First-principles data

formula	case	functional	entropy at 298 K and 1 bar relative to the separated reactants [J/(mol K)]	total Hirshfeld charge on the first reactant's atoms [e]
the reactant complex of the gas-phase protolysis AlF3 + H2O2 → Al(OOH)F2 + HF	singlet	ωB97X-D3(BJ)	-148.8	-0.26